formula  space group  system  functional  remark  result
cubic BAs  -  interstitial hydrogen atom (H_{i}), 1 × 10²⁰ cm⁻³ neutral defects, each with 1 unpaired spin  PBEsol (partly with r²SCAN force constants) + T-matrix and Boltzmann transport  the same calculation in r2SCAN missed its lab check; leaves out scattering by the defect's spin or reorientation; from a small supercell, whose images affect the defect strongly; rough, as an atom is too loosely held to be harmonic  lattice thermal conductivity at 300 K (with only the defect's force-constant change, as if it had no mass) 197 W/(m K)
BN  F-43m  interstitial F, charge +1, no free-carrier scattering  r²SCAN + T-matrix and Boltzmann transport  this method missed its lab check on dopants that give free carriers; the defect's scattering is probably a little low  lattice thermal conductivity at 300 K (1e17 defects/cm³) 813 W/(m K); lattice thermal conductivity at 300 K (1e18 defects/cm³) 803 W/(m K); lattice thermal conductivity at 300 K (1e19 defects/cm³) 726 W/(m K); lattice thermal conductivity at 300 K (1e20 defects/cm³) 448 W/(m K); lattice thermal conductivity at 300 K (1e21 defects/cm³) 171 W/(m K)
Si-I  -  interstitial nitrogen atom (N_{i}), 1 × 10²⁰ cm⁻³ neutral defects, each with 1 unpaired spin  r²SCAN + T-matrix and Boltzmann transport  this method missed its lab check; leaves out scattering by the defect's spin or reorientation  lattice thermal conductivity at 300 K (free paths limited by boundaries to 20 nm) 13.4 W/(m K); lattice thermal conductivity at 300 K (free paths limited by boundaries to 100 nm) 26.6 W/(m K); lattice thermal conductivity at 300 K (free paths limited by boundaries to 1000 nm) 47.4 W/(m K)
B3 AlAs  -  phosphorus incorporated on the arsenic sublattice (P_{As}), with 1 × 10²⁰ cm⁻³ of charge-neutral defects  PBEsol (partly with r²SCAN force constants) + T-matrix and Boltzmann transport  the same calculation in r2SCAN missed its lab check  lattice thermal conductivity at 300 K (with only the defect's mass change) 52.3 W/(m K); lattice thermal conductivity at 300 K (with only the defect's force-constant change) 67.8 W/(m K)
rock-salt MgO  -  nitrogen incorporated on the oxygen sublattice (N_{O}), 1 × 10²⁰ cm⁻³ neutral defects, each with 1 unpaired spin  r²SCAN + T-matrix and Boltzmann transport  this method missed its lab check; leaves out scattering by the defect's spin or reorientation; the change in the bonds probably reaches beyond the atoms calculated  lattice thermal conductivity at 300 K (free paths limited by boundaries to 20 nm) 17.7 W/(m K); lattice thermal conductivity at 300 K (free paths limited by boundaries to 100 nm) 27.6 W/(m K); lattice thermal conductivity at 300 K (free paths limited by boundaries to 1000 nm) 36.4 W/(m K)
4H-SiC  -  vanadium incorporated on the carbon sublattice, 4H structure, k-site C replaced by V at 1x10^20 cm^-3, charge-neutral, spin state 2S = 3, relaxed to an off-site interstitial-plus-vacancy-type configuration, average over all directions  r²SCAN + T-matrix and Boltzmann transport  this method missed its lab check; leaves out scattering by the defect's spin or reorientation  lattice thermal conductivity at 300 K (free paths limited by boundaries to 20 nm) 21.0 W/(m K); lattice thermal conductivity at 300 K (free paths limited by boundaries to 100 nm) 39.7 W/(m K); lattice thermal conductivity at 300 K (free paths limited by boundaries to 1000 nm) 72.7 W/(m K)
Ge-I  -  interstitial boron atom (B_{i}), q = +1, no scattering by free electrons or holes  HSE06 (partly with r²SCAN force constants) + T-matrix and Boltzmann transport  the same calculation in r2SCAN missed its lab check on dopants that give free carriers; from a small supercell, whose images affect the defect strongly  lattice thermal conductivity at 300 K (1e17 defects/cm³) 66.4 W/(m K); lattice thermal conductivity at 300 K (1e18 defects/cm³) 65.9 W/(m K); lattice thermal conductivity at 300 K (1e19 defects/cm³) 61.8 W/(m K); lattice thermal conductivity at 300 K (1e20 defects/cm³) 46.1 W/(m K); lattice thermal conductivity at 300 K (1e21 defects/cm³) 28.0 W/(m K)
monoclinic HfO2  P2_1/c  aluminum incorporated on the hafnium sublattice (Al_{Hf}), defects of charge -1 at 1 x 10^20 /cm^3, no scattering by free electrons or holes, axis convention c > b > a  HSE06 (partly with r²SCAN force constants) + T-matrix and Boltzmann transport  the same calculation in r2SCAN missed its lab check on dopants that give free carriers; the defect's scattering is probably a little low; the host's anharmonic force constants fit less well than usual  lattice thermal conductivity at 300 K (along a) 11.4 W/(m K); lattice thermal conductivity at 300 K (along b) 12.0 W/(m K); lattice thermal conductivity at 300 K (perpendicular to a and b) 9.83 W/(m K)
sapphire (Al2O3)  -  rhenium incorporated on the aluminum sublattice (Re_{Al}), orientation-averaged, defect charge +1, spin moment 3 μ_B, concentration 1·10²⁰ cm⁻³, neglecting scattering by free electrons and holes  HSE06 (partly with r²SCAN force constants) + T-matrix and Boltzmann transport  the same calculation in r2SCAN missed its lab check on dopants that give free carriers; leaves out scattering by the defect's spin or reorientation; may not be converged in the phonon mesh  lattice thermal conductivity at 300 K (with only the defect's mass change) 26.6 W/(m K)
zinc-blende InP  F-43m  interstitial Li, charge +1, no free-carrier scattering  r²SCAN + T-matrix and Boltzmann transport  this method missed its lab check on dopants that give free carriers; the defect's scattering is probably a little low  lattice thermal conductivity at 300 K (1e17 defects/cm³) 64.2 W/(m K); lattice thermal conductivity at 300 K (1e18 defects/cm³) 63.8 W/(m K); lattice thermal conductivity at 300 K (1e19 defects/cm³) 60.1 W/(m K); lattice thermal conductivity at 300 K (1e20 defects/cm³) 42.5 W/(m K); lattice thermal conductivity at 300 K (1e21 defects/cm³) 20.3 W/(m K)
zinc-blende GeSi  F-43m  W on Ge's site, ordered model, neutral, 2 unpaired electrons  PBEsol (partly with r²SCAN force constants) + T-matrix and Boltzmann transport  the same calculation in r2SCAN missed its lab check; leaves out scattering by the defect's spin or reorientation; from a small supercell, whose images affect the defect strongly; the real, disordered material conducts heat much less well  lattice thermal conductivity at 300 K (1e17 defects/cm³) 108 W/(m K); lattice thermal conductivity at 300 K (1e18 defects/cm³) 99.9 W/(m K); lattice thermal conductivity at 300 K (1e19 defects/cm³) 74.0 W/(m K); lattice thermal conductivity at 300 K (1e20 defects/cm³) 36.8 W/(m K); lattice thermal conductivity at 300 K (1e21 defects/cm³) 13.1 W/(m K)
zinc-blende GaAs  -  arsenic monovacancy (V_As), q = +1, no scattering by free electrons or holes  r²SCAN + T-matrix and Boltzmann transport  this method missed its lab check on dopants that give free carriers; the defect's scattering is probably a little low; a lower structure may have been missed; this charge state may not be the stable one  lattice thermal conductivity at 300 K (1e17 defects/cm³) 42.4 W/(m K); lattice thermal conductivity at 300 K (1e18 defects/cm³) 40.9 W/(m K); lattice thermal conductivity at 300 K (1e19 defects/cm³) 32.5 W/(m K); lattice thermal conductivity at 300 K (1e20 defects/cm³) 16.0 W/(m K); lattice thermal conductivity at 300 K (1e21 defects/cm³) 5.68 W/(m K)
wurtzite BeO  P63mc  B on Be's site, charge -1, B relaxed off the site, no free-carrier scattering, averaged over directions  PBEsol (partly with r²SCAN force constants) + T-matrix and Boltzmann transport  the same calculation in r2SCAN missed its lab check on dopants that give free carriers; the defect's scattering is probably a little low  lattice thermal conductivity at 300 K (1e17 defects/cm³) 370 W/(m K); lattice thermal conductivity at 300 K (1e18 defects/cm³) 363 W/(m K); lattice thermal conductivity at 300 K (1e19 defects/cm³) 307 W/(m K); lattice thermal conductivity at 300 K (1e20 defects/cm³) 146 W/(m K); lattice thermal conductivity at 300 K (1e21 defects/cm³) 43.3 W/(m K)
beta-Si3N4  P63/m  interstitial B, charge +1, no free-carrier scattering, averaged over directions  HSE06 (partly with r²SCAN force constants) + T-matrix and Boltzmann transport  the same calculation in r2SCAN missed its lab check on dopants that give free carriers; the defect's scattering is probably a little low; this method makes the pure crystal's conductivity far too high  lattice thermal conductivity at 300 K (1e17 defects/cm³) 204 W/(m K); lattice thermal conductivity at 300 K (1e18 defects/cm³) 201 W/(m K); lattice thermal conductivity at 300 K (1e19 defects/cm³) 180 W/(m K); lattice thermal conductivity at 300 K (1e20 defects/cm³) 109 W/(m K); lattice thermal conductivity at 300 K (1e21 defects/cm³) 45.7 W/(m K)
C  Fd-3m  substitutional germanium (Ge_{C}), zero net charge  PBEsol (partly with r²SCAN force constants) + T-matrix and Boltzmann transport  the same calculation in r2SCAN missed its lab check; rough, as it's largely extrapolated to long waves  lattice thermal conductivity at 300 K (1e21 defects/cm³) 170 W/(m K)
ZnInGaO4  R3m  arsenic incorporated on the indium sublattice (As_{In}), ordered supercell, charge state 0, isotropic average  r²SCAN + T-matrix and Boltzmann transport  this method missed its lab check; the real, disordered material conducts heat much less well  lattice thermal conductivity at 300 K (1e17 defects/cm³) 24.8 W/(m K); lattice thermal conductivity at 300 K (1e18 defects/cm³) 24.7 W/(m K); lattice thermal conductivity at 300 K (1e19 defects/cm³) 24.1 W/(m K); lattice thermal conductivity at 300 K (1e20 defects/cm³) 20.7 W/(m K); lattice thermal conductivity at 300 K (1e21 defects/cm³) 13.2 W/(m K)